Simulation summary

At the r2SCAN level, Zr₆Ta₃Mo₂C₉ (zirconium tantalum molybdenum carbide) (space group #166) (without spin polarization) shows a formation energy of -0.78 eV per atom.
According to r2SCAN, AlSiP₃ (space group #62) has a formation energy of -0.38 eV per atom.
According to r2SCAN, ZnTa₂O₆ (zinc tantalum oxide) (space group #60) has a formation energy of -2.79 eV per atom.
At the PBE level, spinel Zr₃N₄ shows a formation energy of -1.50 eV per atom.
According to HSEsol, KCaP (potassium calcium phosphide) (space group #194) has a formation energy of -0.77 eV per atom.
According to r2SCAN, YAuAs₂ (yttrium gold arsenide) (space group #129) (without spin polarization) has a formation energy of -0.82 eV per atom.
According to PBE, Y₂Pt₂Pb intermetallic (space group #127) has a formation energy of -1.04 eV per atom.
Measurements on MnS (alabandite, Fm-3m) find a formation enthalpy of -49 kcal/mol (298 K). At the PBE level, MnS (space group P-43m) shows a formation energy of -0.63 eV per atom.
At the r2SCAN+rVV10 level, ZrAsBr (space group #59) shows a formation energy of -1.25 eV per atom.
According to r2SCAN+rVV10, TlBiS3 (space group Pnma) has a formation energy of -0.30 eV per atom.
When Gd2O3 (Ia-3) is measured, the formation enthalpy is -1826.9 kJ/mol (298.15 K). According to r2SCAN+rVV10, hexagonal Gd2O3 (space group P-3m1) has a formation energy of -3.76 eV per atom.
At the r2SCAN level, Cs₂NaP (cesium sodium phosphide) (space group #194) shows a formation energy of -0.36 eV per atom.
According to r2SCAN, BeWO₄ (beryllium tungsten oxide) (space group #216) has a formation energy of -2.49 eV per atom.
According to r2SCAN, Fe₂As (iron arsenide) (space group #38) has a formation energy of 0.05 eV per atom.
At the r2SCAN+rVV10 level, cubic BAs (space group F-43m) shows a formation energy of -0.12 eV per atom.
Measurements on Rb2Si4O9 (phase not stated) find a formation enthalpy of -1030 kcal/mol (298 K). According to r2SCAN, Rb₂Si₄O₉ (space group #166) has a formation energy of -2.73 eV per atom.
At the r2SCAN+rVV10 level, Sr2Mn2BiAs3 (space group Imm2) shows a formation energy of -0.90 eV per atom.
According to r2SCAN+U+rVV10, MnGeF₆ (space group #225) has a formation energy of -2.79 eV per atom.
Experimentally, CoCO3 (R-3c) has a formation enthalpy of -172.39 kcal/mol (298 K). According to PBE, calcite-type CoCO₃ has a formation energy of -1.09 eV per atom.
According to r2SCAN+rVV10, BiCs₂SbSe₄ (space group #4) has a formation energy of -0.86 eV per atom.
At the r2SCAN level, U2TcC2 (space group I4/mmm) shows a formation energy of -0.25 eV per atom.
At the r2SCAN level, CuBa₂SbO₆ (space group #225) shows a formation energy of -2.01 eV per atom.
According to r2SCAN, FeAuC₃N₃ (space group #2) has a formation energy of 0.41 eV per atom.
Measurements on NbI4 (Cmc21) find a formation enthalpy of -260 kJ/mol. At the r2SCAN+rVV10 level, NbI₄ (niobium iodide) (space group #9) shows a formation energy of -0.53 eV per atom.
At the PBE level, CsCaAlF₆ (cesium calcium aluminum fluoride) (space group #216) shows a formation energy of -3.47 eV per atom.
At the r2SCAN level, AgAsTeO₆ (space group #74) shows a formation energy of -0.92 eV per atom.
At the r2SCAN level, CeOF₂ (space group #14) shows a formation energy of -3.88 eV per atom.
At the r2SCAN level, La2AgO4 (space group Cmce) shows a formation energy of -2.74 eV per atom.
At the r2SCAN level, LuZr₂Si₂ (lutetium zirconium silicide) (space group #127) shows a formation energy of -0.82 eV per atom.
At the r2SCAN+U level, LiCuVF₇ (lithium copper vanadium fluoride) (space group #2) shows a formation energy of -2.70 eV per atom.
At the r2SCAN+rVV10 level, Cs₂PdBr₅ (cesium palladium bromide) (space group #123) shows a formation energy of -1.26 eV per atom.
According to PBE, NaNdSe₂ (sodium neodymium selenide) (space group #227) has a formation energy of -1.69 eV per atom.